Task: estimate the DFT-HSE06 result for an O(Sb) center in gallium antimonide (GaSb) (total magnetization (μB): 1 for q = 0, 0 for q = -1, metastable minimum for q = -1) (remark: one charge is never the lowest (negative U); from an extrapolated curve; such barriers missed their lab check, and real ones can be far lower).
Answer: classical barrier for hole capture at charge state -1 (configuration-coordinate diagram) 0.03 eV

Q: What does DFT-HSE06 give for the Ga(Si)–Ge(Si) center in alpha-quartz silica (charge +1, spin 1, about C1 symmetry, nucleus: O with 2 Si at 1.59 to 1.64 Å, 4.88 Å from the atom with the most spin)?
A: The p-orbital spin population in the atom's PAW sphere is 0.064 electrons.